Calculated properties

formula & space group & case & theory & V/N [Å^3/atom] \\
\hline
orthorhombic ordered Hf₀.₅Zr₀.₅As₂ & Pmn2₁, No. 31 & -1.5% biaxial strain in the (100) plane & MACE-MPA-0 (machine-learned potential) & 18.6 \\